First-principles data

27R-SiC, carbon vacancy (VC), Wyckoff site 3a, x = 0, y = 0, z = 0.25
functional: HSE
charge-state transition level (2-/1-) under the CBM: 0.06 eV